Computed values

When CsS2SeTi (P-1) is calculated with PBEsol, the formation energy per atom is -1.26 eV atom⁻¹.

When Hf3Si2 (P4/mbm) is calculated with optPBE-vdW, the near-Fermi-level density of states (DOS, window half-width ≈ 0.4 eV) is 0.681 states/eV per atom.

We ran HSE06 on the (10-10) AlAs6In5 surface (P31m) (thickness t = 19.1 Å) and found that its calculated min. direct gap is 1.237 eV.

We ran SevenNet-l3i5 (machine-learned potential) on the (100) AlCo2Zr2 surface (Immm) (thickness t = 8.0 Å) and found that its E_surf is 1.58 J/m^2.

When K2MnHgCl6 (P-1) is calculated with PET-OMat-S (machine-learned potential) (remark: not the ground state), the min. optical phonon freq. at Γ (imag. as negative) is 26.81 1/cm.

When a sheet of Sc2CF2 (P-3m1) (1 layer) is calculated with PET-MAD-S 1.6+D3(BJ) (machine-learned potential), the formation energy per atom is -2.69 eV atom⁻¹.

When InGaO2 (R-3m) is calculated with SevenNet-0 (machine-learned potential), the average volume per atom is 13.8 Å3/atom.

We ran HISS on the (100) surface of Ca2Pd3Sb2 (C2/m) (5.0 Å film) and found that its work function φ is 3.70 eV.

When the (010) CuGaZr surface (Pnma) (thickness t = 8.3 Å) is calculated with r2SCAN+rVV10, the calculated E_gap is 0.00 eV.

When the (11-20) surface of Pb3SSe2 (P-3m1) (8.5 Å film) is calculated with PBEsol, the valence band maximum below the vacuum level is 4.64 eV.

When a substitutional silver impurity at the copper site in CuIn3Sr (I4mm) (site fraction 1/5) is calculated with r2SCAN, the near-Fermi-level density of states (DOS, window half-width ≈ 0.4 eV) is 0.376 states/eV per atom.

We ran PBEsol on a neutral missing gold atom in AuIn4Rh5 (P4/mmm) (40-atom simulation cell) and found that its near-Fermi-level density of states (DOS, window half-width ≈ 0.4 eV) is 0.584 states/eV per atom.

When Ag2CSc2 (R-3m) is calculated with PBEsol, the formation energy per atom is -0.32 eV atom⁻¹.

We ran PET-OMat-S (machine-learned potential) on CCrMoSi2Y2 (Cm) and found that its average volume per atom is 16.7 Å3/atom.

When AgCa4Mg (P4/mmm) is calculated with optB88-vdW (remark: doubtful: it includes the strain energy of another functional's geometry), the formation energy per atom is -0.16 eV atom⁻¹.

We ran HSE06 on the (010) C4MoTi3 surface (C2/m) (thickness t = 7.6 Å) and found that its calculated E_gap is 0.00 eV.

When B2GeTa5 (Fmmm) is calculated with r2SCAN+SOC, the near-Fermi-level density of states (DOS, window half-width ≈ 0.4 eV) is 0.315 states/eV per atom.

When the (110) Bi2MgSr2 surface (Cmc2_1) (thickness t = 18.8 Å) is calculated with HSE06, the valence band maximum below the vacuum level is 3.23 eV.

When MgSn4Te5 (R-3m) is calculated with SCAN+rVV10 (remark: doubtful: it includes the strain energy of another functional's geometry), the formation energy per atom is -0.34 eV atom⁻¹.

We ran r2SCAN+rVV10 on the (110) NbO4Sc surface (C2/m) (thickness t = 3.7 Å) and found that its E_surf is 0.80 J/m^2.

When a substitutional tungsten impurity at the tantalum site (12-fold site) in B2Ta3 (P4/mbm) (site fraction 1/18) is calculated with r2SCAN, the near-Fermi-level density of states (DOS, window half-width ≈ 0.4 eV) is 0.237 states/eV per atom.

When Co3Ni5 (Cmmm) is calculated with PBEsol, the near-Fermi-level density of states (DOS, window half-width ≈ 0.4 eV) is 1.232 states/eV per atom, the degree of spin polarisation around E_F is -70.24 % and the largest atomic spin magnetic moment is 1.717 Bohr magnetons.

When Co substituting for Ni in Mg2NiO4 (Imma) (1 in 8) is calculated with HSE06, the calculated largest energy gap near the Fermi level is 1.759 eV, the calculated E_gap (HOMO-LUMO) is 1.759 eV, the net spin magnetic moment per cell is 3 Bohr magnetons and the largest atomic spin magnetic moment is 2.469 Bohr magnetons.

When a substitutional tellurium impurity at the phosphorus site (site 2 of 2) in MgP2 (Pna2_1) (site fraction 1/16) is calculated with HSE06, the ΔE_sub is 1.32 eV.

We ran PBEsol on the (010) Ag5Cu4 surface (Fmm2) (thickness t = 17.6 Å) and found that its work function φ is 4.46 eV.

We ran PBEsol on a neutral missing aluminum atom (next to 6 Al, 3 Co and 3 Ni) in Al3Co2Ni (P3m1) (54-atom simulation cell) and found that its near-Fermi-level density of states (DOS, window half-width ≈ 0.4 eV) is 0.714 states/eV per atom, its degree of spin polarisation around E_F is -35.59 %, its net spin magnetic moment per cell is 22.27 Bohr magnetons and its largest atomic spin magnetic moment is 1.524 Bohr magnetons.

We ran HSE06 on Ca substituting for Nb in Nb3Te4 (P63/m) (1 in 12) and found that its near-Fermi-level density of states (DOS, window half-width ≈ 0.4 eV) is 0.261 states/eV per atom.

When AlAs4GaInSb (I-4) is calculated with PET-OMat-S+D3(BJ) (machine-learned potential), the average volume per atom is 26.8 Å3/atom.

When Na substituting for Sr in alpha-Sr2VO4 (I4/mmm) (1 in 10) is calculated with r2SCAN, the a-axis lattice constant is 3.803 Å, the lattice constant c is 12.53 Å, the average nearest-neighbor distance at the 9-coordinate dopant site is 2.673 Å and the ΔV/V (per-atom volumes) is -0.871 %.

We ran r2SCAN+rVV10 on the (101) Ga3Ni2Ru surface (P4/mmm) (thickness t = 8.4 Å) and found that its near-Fermi-level density of states (DOS, window half-width ≈ 0.2 eV) is 0.506 states/eV per atom.

We ran r2SCAN+rVV10 on a substitutional bismuth impurity at the tellurium site (site 4 of 4) in Pb4SSnTe4 (Cm) (site fraction 1/12) and found that its a-axis lattice constant is 7.815 Å, its length of lattice vector b is 4.520 Å, its lattice constant c is 18.37 Å, its average nearest-neighbor distance at the 6-coordinate dopant site is 3.152 Å and its ΔV/V (per-atom volumes) is 0.608 %.

We ran r2SCAN on a neutral missing iron atom in CdFe2O4 (I4_1/amd) (28-atom simulation cell) and found that its average outward displacement of the defect's nearest neighbors is 0.281 Å and its largest displacement of a host atom is 0.437 Å.